Computed values

1. W-doped Σ5 (001) twist grain boundary of bcc Mo, segregant areal density 1.01 nm^-2: RPBE (remark: the same calculation in r2SCAN missed its lab check; the solute's site lies off the boundary plane) segregation energy from its most stable site in bulk Mo (negative if bound) (most stable site) 0.03 eV